Computed values

LaMgPb (P-62m) by r²SCAN → density 6.95 g/cm³, cohesive energy 3.38 eV/atom